DFT results

[r2SCAN+D3(BJ)] GaIn2AsP2(0 1 0) in Cc, #9, 18.5 Å thick: surface energy per unit area = 0.84 J/m²
[PBEsol] GeSi7 in R3, #146: unit cell dimension a = 9.410 Å, c-axis length = 5.749 Å
[PBE] AlInN2(11-20) in P3m1, #156, 10.0 Å thick: surface energy per unit area = 1.26 J/m²
[PBEsol] Ni3Cd2Sn2 in C2/m: density of electronic states g(E) within roughly 0.2 eV on either side of the Fermi level = 0.586 states/eV per atom